DFT results

regular Hf atom (as a self-trapping site) near the interface of HfO2/SiO2 on Si(110), 1.8 Å into the amorphous HfO2 from interface 3, the second interface of SiO2 with HfO2, at a site bonded to 5 O, Fermi level at the VBM of Si; HSE06 hybrid DFT (remark: one site in one model; not checked against measurements); formation energy referenced to the neutral as-built site, charge state 0 0.00 eV